{"formula": "Cu2P7", "sg": "C2/m", "case": "sulfur replacing phosphorus, crystallographic position 8j, x/a = 0.12, y/b = 0.34, z/c = 0.17", "xc": "r²SCAN with HSE06 band edges", "E(+/0) - E_VBM [eV]": 0.29, "E_CBM - E(+/0) [eV]": 1.00, "E(0/-) - E_VBM [eV]": 0.95, "E_CBM - E(0/-) [eV]": 0.34}
{"formula": "Ca2MgAs2", "sg": "Cmc2_1", "case": "lanthanum replacing calcium, on the 4a site, fractional coordinates 0, 0.2, 0.34", "xc": "DD-RSH-CAM", "E(+/0) - E_VBM [eV]": 2.07, "E_CBM - E(+/0) [eV]": 0.02}
{"formula": "HfZrO4", "sg": "P-1", "case": "Zr on Hf's site", "xc": "HSE", "E(0/-) - E_VBM [eV]": 5.37, "E_CBM - E(0/-) [eV]": 0.05}
{"formula": "Mg4TeSe2S", "sg": "P-4m2", "case": "Ni on Mg's site, site 2g at 0 0.5 0.15", "xc": "HSE", "E(0/-) - E_VBM [eV]": 1.94, "E_CBM - E(0/-) [eV]": 0.92}
{"formula": "CdZn2Te3", "sg": "Cc", "case": "tellurium monovacancy, on the 4a site, fractional coordinates 0.13, 0.26, 0.87", "xc": "DD-RSH-CAM", "remark": "further charges may be stable", "E(2+/0) - E_VBM [eV]": 0.99, "E_CBM - E(2+/0) [eV]": 1.46, "E(0/2-) - E_VBM [eV]": 1.79, "E_CBM - E(0/2-) [eV]": 0.67}
{"formula": "AlTaO4", "sg": "I4_1md", "case": "hydrogen interstitial", "xc": "DD-RSH-CAM", "E(+/0) - E_VBM [eV]": 4.71, "E_CBM - E(+/0) [eV]": 0.85, "E(0/-) - E_VBM [eV]": 5.15, "E_CBM - E(0/-) [eV]": 0.41}
{"formula": "Sn2TeSe6", "sg": "C2/m", "case": "erbium replacing tellurium", "xc": "r²SCAN+rVV10 with HSE06 band edges", "remark": "4f levels left out", "E(0/-) - E_VBM [eV]": 0.01, "E_CBM - E(0/-) [eV]": 0.58}
{"formula": "Mg6ZrO8", "sg": "Fm-3m", "case": "magnesium antisite on the zirconium site", "xc": "HSE", "remark": "The perfect crystal gains by a distortion that a defect or a carrier set off in another calculation, so it is probably unstable at 0 K, and these numbers are for the undistorted form", "E(0/-) - E_VBM [eV]": 0.78, "E_CBM - E(0/-) [eV]": 5.43, "E(-/2-) - E_VBM [eV]": 1.52, "E_CBM - E(-/2-) [eV]": 4.69}
{"formula": "Sr2ZnWO6", "sg": "P2_1/c", "case": "tungsten antisite on the zinc site", "xc": "HSE", "remark": "The perfect crystal gains by a distortion that a defect or a carrier set off in another calculation, so it is probably unstable at 0 K, and these numbers are for the undistorted form", "E(+/0) - E_VBM [eV]": 4.07, "E_CBM - E(+/0) [eV]": 0.52, "E(0/-) - E_VBM [eV]": 4.12, "E_CBM - E(0/-) [eV]": 0.47, "E(-/2-) - E_VBM [eV]": 4.19, "E_CBM - E(-/2-) [eV]": 0.39}
{"formula": "AgMgGaSe3", "sg": "Cm", "case": "selenium monovacancy, on the 2a site, fractional coordinates 0.5, 0, 0.72", "xc": "HSE", "E(2+/0) - E_VBM [eV]": 0.21, "E_CBM - E(2+/0) [eV]": 1.09}
{"formula": "rutile GeO2", "sg": "P42/mnm", "case": "Al on Ge's site", "xc": "PBE0", "E(0/-) - E_VBM [eV]": 0.63}
{"formula": "monoclinic ZrO2", "case": "complex formed by magnesium replacing zirconium and silicon replacing zirconium", "xc": "PBE0", "remark": "some electrons of Mg_Zr–Si_Zr(-3) may be the host's own", "E(2-/3-) - E_VBM [eV]": 5.43}
{"formula": "RbSbS2", "sg": "P-1", "case": "sulfur self-interstitial", "xc": "DD-RSH-CAM", "E(2+/0) - E_VBM [eV]": 1.03, "E_CBM - E(2+/0) [eV]": 2.23, "E(0/2-) - E_VBM [eV]": 2.20, "E_CBM - E(0/2-) [eV]": 1.07}
{"formula": "zinc-blende HgS", "case": "mercury self-interstitial", "xc": "r²SCAN+rVV10 with HSE06 band edges", "remark": "further charges may be stable; From another starting structure this defect rearranged the whole cell, so a lower form exists, its energies are upper limits, and its levels may be wrong", "E(2+/+) - E_VBM [eV]": 0.38, "E_CBM - E(2+/+) [eV]": 0.01, "E(+/0) - E_VBM [eV]": 0.39, "E_CBM - E(+/0) [eV]": 0.00}
{"formula": "monoclinic HfO2", "sg": "P21/c", "case": "Nb on Hf's site next to Si on Hf's site", "xc": "r²SCAN", "E(2+/+) - E_VBM [eV]": -0.13, "E(+/0) - E_VBM [eV]": 3.44, "E(0/-) - E_VBM [eV]": 3.64, "E(-/2-) - E_VBM [eV]": 4.07, "E(2-/3-) - E_VBM [eV]": 4.52}
{"formula": "InAsS3", "sg": "Pnma", "case": "tin replacing indium", "xc": "r²SCAN+rVV10 with HSE06 band edges", "E(+/0) - E_VBM [eV]": 1.64, "E_CBM - E(+/0) [eV]": 0.02}